DFT results

Ru2Cu3Pt5Al4 (Amm2) was studied in rMS-RPBEl, where its density of states within about 0.4 eV of the Fermi level equals 0.644 states/eV per atom. Within GAM, the V_O⁰ defect (site 1 of 2) in LiGaMn2O6 (R3) (relative to the pure elements, supercell of 40 atoms) (remark: doubtful: it includes the strain energy of another functional's geometry) is found to have a formation energy of 2.03 eV. Co11Pb3Si2 (P4/mmm) was studied in DFT (LDA) (remark: doubtful: the cell and its end members may not have kept one structure), where its energy of mixing from Co11Si5 and Co11Pb5 in the Pm-3m structure equals -33.10 meV/atom. the Sc3Ag2Ga4(001) surface (C2/m) (d_slab = 21.8 Å) was studied in hybrid DFT (HSE06), where its density of states within about 0.2 eV of the Fermi level equals 0.364 states/eV per atom. The C_S⁰ defect in Hf8C3N3S2 (P-3m1) (relative to the pure elements, supercell of 48 atoms) was studied in mBEEF (remark: doubtful: it includes the strain energy of another functional's geometry), where its formation energy equals 2.02 eV. Li substituting for Ta in M-type GdTaO4 (C2/c) (1 in 4) was studied in DFT (PBEsol), where its substitution energy equals 12.18 eV. The Sn_P defect (site 3 of 3) in Na2Ge3P3 (P-1) (1-in-18 replacement) was studied in DFT (r2SCAN) (remark: doubtful: the k-mesh, or the interpolation on it, may be too coarse), where its lattice constant a equals 3.600 Å, its lattice constant b equals 9.095 Å and its mean distance from the doped site to its 3 nearest neighbours equals 2.749 Å. The Pb_Ag defect in Pt2AgB (P21/m) (1-in-8 replacement) was studied in r2SCAN+rVV10+SOC (remark: doubtful: it includes the strain energy of another functional's geometry), where its substitution energy equals 0.66 eV. Within DFT (PBEsol), the TaRh4Al5(110) surface (P4/mmm) (d_slab = 4.2 Å) is found to have a surface energy of 2.15 J/m². The Se_i⁰ defect in Sb4SSeTe4 (R3m) (calculated in a cell of 40 atoms) was studied in rVV10, where its computed gap between filled and empty levels equals 0.000 eV. The Cr_P defect in Ag3PSe4 (Pmn21) (1-in-4 replacement) was studied in DFT (PBEsol), where its substitution energy equals 0.00 eV. Within MS1, the SnBiSe3(010) surface (P21/m) (d_slab = 4.0 Å) is found to have an electron affinity of 4.54 eV. Within PET-OMAD-S+D3(BJ) (machine-learned potential), InAl4PAs4 (Cm) is found to have a lowest optical phonon at the zone centre (negative if imaginary) of 52.17 cm⁻¹. Within PET-OMat-S (machine-learned potential), the La_Y defect (10-fold site) in Y2NiGe6 (Pm) (1-in-8 replacement) is found to have a substitution energy of 0.09 eV. Within HISS, the (110) surface of Ag2In2GeO6 (C2/m) (9.4 Å film) is found to have a computed band gap of 2.60 eV. The V_In⁰ defect in InAu2Bi (Pm) (relative to the pure elements, supercell of 24 atoms) was studied in DFT (r2SCAN), where its formation energy equals 1.00 eV.